{"compound": "rhombohedral AlF3", "system": "S-for-F substitution", "method": "r2SCAN with HSE06 band edges", "remark": "an unsure finite-size correction; the host's gap may be too narrow; this method missed its lab check", "transition level above valence band (+2/+1) [eV]": 2.32, "transition level below conduction band (+2/+1) [eV]": 8.20}
{"compound": "anatase TiO2:Sc,Ta (1 Sc and 1 Ta at Ti sites, 16-formula-unit cell)", "system": "most stable arrangement identified, cell fully relaxed at 0 GPa", "method": "HSE06 on r2SCAN+rVV10 geometries", "remark": "the same calculation in r2SCAN+rVV10 missed its lab check; these methods wrongly put other TiO2 phases below rutile", "energy relative to the rutile phase [meV per formula unit]": -87.0}
{"compound": "one H2O molecule on free-standing pristine monolayer InSe", "system": "bound by physisorption", "method": "r2SCAN+rVV10", "longest O-H bond length in the molecule [Å]": 0.966, "largest displacement of an atom of the sheet [Å]": 0.06, "net spin moment [μB]": 0.00}
{"compound": "OH-terminated amorphous SiO2 (4.1 OH nm⁻²)", "system": "HfCl4 adsorbed on a full inhibitor layer of dichlorodimethylsilane (bound by SiMe2Cl2 + H* → SiC2H6Cl* + HCl; 2.8 per nm²), surface cell area 1.45 nm²", "method": "ωB97M-V//r2SCAN+rVV10", "remark": "not checked against measurements; one patch of a glass that a learned potential made; the slab has a lower form", "molecular adsorption energy (negative if bound) [eV]": -0.58}
{"compound": "clean TiN(100) surface", "system": "reaction Ru(EtCp)(dmpd) → Ru(dmpd)* + EtCp* (Ru(EtCp)(dmpd) = (2,4-dimethylpentadienyl)(ethylcyclopentadienyl)ruthenium) at a full inhibitor layer of trimethoxy(propyl)silane (bound by Si(nPr)(OMe)3 → SiC5H13O2* + CH3O*; 1.7 per nm²), surface cell area 1.78 nm²", "method": "rev-vdW-DF2//r2SCAN+rVV10", "remark": "not checked against measurements; from a constrained structure, not a true saddle", "transition-state energy (relative to the separated reactants) [eV]": 2.97, "shift of the transition-state energy by the inhibitor (inhibited less uninhibited surface, each at its best site) [eV]": 2.35}
{"compound": "reaction Ru(dmbd)(CO)3* → Ru(dmbd)(CO)2* + CO* on Ru(10-11)", "system": "dmbd: 2,3-dimethylbutadiene", "method": "RPBE//rev-vdW-DF2", "remark": "it probably has a faster way to split; the top lies below the separated reactants or products", "activation barrier from the adsorbed reactant [eV]": -0.05, "energy of the transition state relative to the gas-phase reactant [eV]": -1.53}
{"compound": "free-standing (001) slab of tetragonal (P42/nmc) HfO2 with 4 cation layers", "system": "2 adsorbed H2O per face per 25 Å² surface unit cell, indices based on a 3.6 × 3.6 × 5.2 Å unit cell", "method": "r2SCAN+rVV10", "remark": "not checked against measurements; the film left that phase as it relaxed, and what it became depends on the search", "excess stress per face along the cell's 5.04 Å edge (positive if tensile) [N/m]": -0.82, "excess stress per face perpendicular to the cell's 5.04 Å edge (positive if tensile) [N/m]": 1.64, "magnitude of the shear excess stress per face along the cell's 5.04 Å edge [N/m]": 1.34}
{"compound": "gaseous IrO4⁻", "system": "triplet, anion of: iridium tetroxide", "method": "ωB97X-D3(BJ)", "zero-point energy [eV]": 0.289, "lowest harmonic wavenumber [cm-1]": 207, "highest harmonic wavenumber [cm-1]": 949}
{"compound": "bare Cu(111)", "system": "H2O adsorbed on a full inhibitor layer of pyrrole (bound by pyrrole → C4H4N* + ½ H2; 4.0 per nm²), 1.48 nm² cell", "method": "rev-vdW-DF2//r2SCAN+rVV10", "remark": "r2SCAN+rVV10 missed its lab check on layers' densities and losses; includes a rearrangement of the surface", "molecular adsorption energy (negative if bound) [eV]": -0.35}
{"compound": "N on O's site in amorphous InGaZnO4 (cooled at 3 K/ps)", "system": "at an O site originally bonded to Ga at 1.84 Å, In at 2.06 Å, In at 2.12 Å", "method": "HSE06", "remark": "a learned potential made the glass; not checked against measurements, and a related check on crystals missed; one site in one model", "transition level above valence band (+1/-1) [eV]": 1.65}
{"compound": "Cl on S's site with added H near the interface of amorphous HfO2 on monolayer MoS2", "system": "1.3 Å into the monolayer MoS2 from interface 1", "method": "TASK", "remark": "one site in one model; shallow levels aren't counted", "stable charge with the Fermi level at the VBM of monolayer MoS2 [e]": 2, "stable charge with the Fermi level at the CBM of monolayer MoS2 [e]": 1}
{"compound": "amorphous indium-gallium oxide (1:2 In:Ga)", "system": "O atom (bonded to 1 In and 2 Ga; 3.47 Å from the defect) at interstitial H (charge -1; as H on metal; nearest metals In at 1.8 Å, Ga at 1.9 Å, Ga at 3.2 Å, In at 3.3 Å and Ga at 3.7 Å)", "method": "LAK on r2SCAN geometries", "remark": "such values missed their lab check; a learned potential made the glass; usually not the lowest form at this charge", "quadrupole coupling C_Q of ¹⁷O [MHz]": 6.11}
{"compound": "free-standing α-Ga2O3(01-12) slab (corundum, R-3c) with 3 cation layers", "system": "indices defined for lattice constants 5.0, 5.0, 13.4 Å, nothing adsorbed", "method": "PBEsol on r2SCAN+rVV10 geometries", "remark": "not checked against measurements", "surface energy (mean of both faces) [J/m2]": 1.49, "energy relative to the bulk β (C2/m) phase [meV per cation]": 850.8, "energy of the crystal that it was cut from relative to the bulk β (C2/m) phase [meV per cation]": 24.7, "magnitude of the difference between its faces' vacuum levels [eV]": 1.28}
{"compound": "MoOCl4 + AlI3 → MoOCl3I + AlClI2 (gas-phase ligand exchange)", "method": "transition-state theory with Eckart tunneling on ωB97M-V//ωB97X-D3(BJ)", "remark": "not checked against measurements; part of the path wasn't followed, so the barrier may be higher; overstated, as the saddle lies below the reactants", "log10 of the rate constant in cm³ molecule⁻¹ s⁻¹ (100 °C, high-pressure limit)": -10.4, "log10 of the rate constant in cm³ molecule⁻¹ s⁻¹ (200 °C, high-pressure limit)": -11.5, "log10 of the rate constant in cm³ molecule⁻¹ s⁻¹ (300 °C, high-pressure limit)": -12.2, "log10 of the rate constant in cm³ molecule⁻¹ s⁻¹ (400 °C, high-pressure limit)": -12.7}
{"compound": "Rh bulk crystal", "space_group": "Fm-3m", "system": "etch reaction Rh(s) + HCOOH(g) → Rh(HCOO)(g) + 0.5 H2(g)", "method": "r2SCAN+rVV10", "overall reaction energy per atom removed [eV]": 4.65}
{"compound": "tin-doped Hf0.5Zr0.5O2 in the polar Pca2_1 phase, Sn on 18.8% of cation sites", "system": "unstressed, one Hf13Zr13Sn6O64 special quasi-random structure, single-domain, long axis labelled 1, positive 3 along the polarization relative to the fluorite parent phase", "method": "LDA", "remark": "not checked against measurements", "piezoelectric constant e33 [C/m²]": -2.32, "piezoelectric constant e31 [C/m²]": -2.69, "piezoelectric constant e32 [C/m²]": -1.90, "piezoelectric constant e15 [C/m²]": -0.38, "piezoelectric constant e24 [C/m²]": 0.45}
{"compound": "TS1 for Si–N cleavage by HF in the SiCN cluster model Si(NH2)3-N(CH3)2 in aqueous solution", "system": "3 further explicit waters, etchant at 1 mol/L, associative path; at this point: Si-F forms", "method": "B3LYP-D4/C-PCM", "Si-N distance (bond to the leaving group) [Å]": 1.899, "magnitude of the imaginary frequency [cm-1]": 146, "Si-F distance (forming bond) [Å]": 2.279, "angle between the forming bond and the bond to the leaving group [degrees]": 75}
{"compound": "Si", "space_group": "Fd-3m, no. 227", "system": "ordered alloy with selenium at a site fraction x = 1/16 on the silicon sublattice, F-43m Si15Se cell, zero net charge, (111)[11-2] shear deformation with all other strains free to relax", "method": "r2SCAN", "true shear stress (at 37.6% shear strain) [GPa]": 6.76, "true shear stress (at 38.5% shear strain) [GPa]": 6.65, "true shear stress (at 39.4% shear strain) [GPa]": 6.65}
{"compound": "amorphous indium-gallium oxide (2:1 In:Ga)", "system": "O atom (bonded to 3 In and 1 Ga; 3.76 Å from the defect) at an O vacancy (charge +2; the missing O was bonded to 1 In and 2 Ga; nearest metals Ga at 2.1 Å, In at 2.4 Å, Ga at 2.6 Å, In at 3.3 Å and In at 3.3 Å)", "method": "HSE06 on r2SCAN geometries", "remark": "such values missed their lab check; a learned potential made the glass", "quadrupole coupling C_Q of ¹⁷O [MHz]": -1.99}
{"compound": "clean (110) surface of tungsten", "system": "reaction SiH3(NiPr2) → SiH2(NiPr2)* + H* (SiH3(NiPr2) = (diisopropylamino)silane) at a full inhibitor layer of butanethiol (bound by BuSH → C4H9* + S* + ½ H2; 2.7 per nm²), less one molecule per cell,, supercell area 1.48 nm², p_gas = 10 Pa", "method": "transition-state theory on rev-vdW-DF2//r2SCAN+rVV10", "remark": "not checked against measurements; assumes that the H is carried off; from a constrained structure, not a true saddle; with estimated vibrations", "log10 of the net rate per site in s⁻¹, ignoring competing reactions (150 °C)": 4.3, "log10 of the net rate per site in s⁻¹, ignoring competing reactions (250 °C)": 4.3, "log10 of the net rate per site in s⁻¹, ignoring competing reactions (350 °C)": 4.3}
{"compound": "Si30C10O55H30 model of organosilicate glass (SiCOH) with a methyl-to-silicon ratio of 1:3", "system": "one HCl molecule", "method": "transition-state theory on r2SCAN+rVV10", "remark": "not checked against measurements; the glass is a bond-switching model; uncertain by an order of magnitude or more; a real film may be far more permeable; in some cells one of the path's saddles is unconfirmed, so the barrier may be too low, or the top is approximate, as no saddle converged, or what the saddle joins is unconfirmed, or a lower path may be missing", "log10 of the permeability in mol/(m s Pa) (dilute gas, 200 °C, median over 5 cells)": -20.0, "log10 of the permeability in mol/(m s Pa) (dilute gas, 400 °C, median over 5 cells)": -18.5}
{"compound": "amorphous Si40C44H60 (SiC:H, [H] = 42 at.%)", "system": "one He atom, at the bottleneck of one cell, in a ring of 14 Si and 14 C atoms, centered 1.23 Å from the nearest atom of the unperturbed glass, shortest contact He–H 1.78 Å", "method": "transition-state theory on r2SCAN+rVV10", "remark": "not checked against measurements; the glass is a bond-switching model; uncertain by an order of magnitude or more; a real film may be far more permeable", "log10 of the permeability in mol/(m s Pa) (that cell's, dilute gas, 25 °C)": -24.0, "log10 of the permeability in mol/(m s Pa) (that cell's, dilute gas, 200 °C)": -20.1, "log10 of the permeability in mol/(m s Pa) (that cell's, dilute gas, 400 °C)": -18.0}
{"compound": "alpha-Al2O3", "space_group": "R-3c, no. 167", "system": "Ga-for-Al substitution, charge -1, spin 1/2, about C3 symmetry, nucleus: Ga with 6 O at 2.00 to 2.26 Å, part of the defect and with the most spin", "method": "DD-PBE0 on HSE06 geometries", "remark": "this charge is never the stable one", "quadrupole coupling eQVzz/h of ⁶⁹Ga [MHz]": 20.0, "net spin on the atom (in its Voronoi cell) [electrons]": 0.450}
{"compound": "[Ir(H2O)6]3+ in water", "system": "oct., spin mult. 1", "method": "ωB97M-V/SMD//B3LYP-D4 with no outer waters", "intrinsic atomic orbital charge on Ir [e]": 1.42, "mean intrinsic atomic orbital charge per water ligand [e]": 0.26, "intrinsic atomic orbital charge on the most positive H [e]": 0.458}